Calculated properties

transition-state theory on rev-vdW-DF2//r²SCAN+rVV10 predicts that the reaction Ru(acac)(CO)2* + H2 → RuH(CO)2* + Hacac on TiN(111), with a full layer of O in the places of the next N, and H on one O in three, carrying the product of O-H* + Ru(acac)2(CO)2 → O-Ru(acac)(CO)2* + Hacac (lateral cell area 1.62 nm², under 10 Pa of gas) (remark: not checked against measurements; the precursor's own reaction is doubtful) has a log10 of the net turnover frequency in s⁻¹ at 150 °C, neglecting competing reactions of -9.5, a log10 of the net turnover frequency in s⁻¹ at 250 °C, neglecting competing reactions of -7.2, a log10 of the net turnover frequency in s⁻¹ at 350 °C, neglecting competing reactions of -5.6 and a log10 of the net turnover frequency in s⁻¹ at 450 °C, neglecting competing reactions of -4.5.
transition-state theory on r²SCAN+rVV10 gives the reaction C6H5FN* + H* → FC6H4NH2 at a full inhibitor layer of FC6H4NH2 (bound by FC6H4NH2 + OH* → C6H5NF* + H2O; 3.3 per nm²) on a-HfO2 with a surface OH coverage of 6.7 per nm² (1.19 nm² surface unit cell) (remark: this method missed its lab check on layers' densities and losses; one patch of a glass that a learned potential made; with estimated vibrations) a forward Arrhenius parameter lg(A/s⁻¹) at 250 °C of 13.3 and a log10 of the forward rate coefficient in s⁻¹ at 250 °C of 3.1.
transition-state theory on optB88-vdW//r²SCAN+rVV10 predicts that the reaction C6H6N* + H2 → aniline + H* at a full inhibitor layer of aniline (bound by aniline → C6H6N* + H*; 1.4 per nm²) on dried a-SiO2 substrate with strained Si exposed at the surface and free OH at 1.4 groups/nm² (lateral cell area 1.45 nm², under 10 Pa of gas) (remark: r2SCAN+rVV10 missed its lab check on layers' densities and losses; one patch of a glass that a learned potential made; the slab has a lower form) has an E_a for desorption of the gaseous product (Arrhenius, 250 °C) of 0.56 eV and a base-10 logarithm of the product desorption rate constant in s⁻¹ at 250 °C of 10.6.
transition-state theory on r²SCAN+rVV10 gives the reaction MoO2(acac)2 → C10H13MoO6* + H* (by C-H scission; MoO2(acac)2 = bis(acetylacetonato)dioxomolybdenum) at a full inhibitor layer of acetic acid (bound by AcOH → C2H3O2* + ½ H2; 7.4 per nm²) on clean W(110) (lateral cell area 1.48 nm², under 10 Pa of gas) (remark: not checked against measurements; from a constrained structure, not a true saddle; the final products' energy is unknown; the inhibitors move aside, over an unknown barrier; with estimated vibrations) a log10 of the net turnover frequency in s⁻¹ at 150 °C, neglecting competing reactions of -39.5, a log10 of the net turnover frequency in s⁻¹ at 250 °C, neglecting competing reactions of -33.1 and a log10 of the net turnover frequency in s⁻¹ at 350 °C, neglecting competing reactions of -28.8.